[TPSS] tetragonal IrWO₄ in I4₁md (remark: doubtful: a missing or small moment may come from starting with too little spin, or none): largest on-site spin moment = 0.000 μB